{"compound": "TiCo2Sn2", "space_group": "Pmmn", "method": "DFT-r2SCAN", "stiffness coefficient c44 [GPa]": 58.8, "stiffness coefficient c55 [GPa]": 54.2, "stiffness coefficient c66 [GPa]": 76.0}
{"compound": "ordered SrIn0.25Al0.75", "space_group": "Pmm2", "method": "DFT-r2SCAN", "real permittivity ε′ at 633 nm": -1.2, "imaginary dielectric function ε2(633 nm)": 11}
{"compound": "SrCaAgGa", "space_group": "F-43m", "method": "DFT-r2SCAN", "reflectivity for light of wavelength 450 nm [%]": 53, "reflectivity for light of wavelength 550 nm [%]": 47, "reflectivity for light of wavelength 633 nm [%]": 42, "reflectivity for light of wavelength 650 nm [%]": 43}
{"compound": "CaPd4SnP2", "space_group": "P4/mmm", "method": "DFT-HSE06", "calculated energy gap including spin-orbit interaction [eV]": 0.00}